Calculated properties

Li2Mg3NpS6 in No. 12
functional: HSE06 hybrid DFT
calculated smallest direct band-gap energy E_g,dir: 2.90 eV

Cs3Rb2PuF9 in No. 164
functional: r2SCAN+U
magnitude of the Pu spin magnetic moment with spin-orbit coupling: 3.34 Bohr magnetons
total spin moment (SOC included): 3.84 μB per formula unit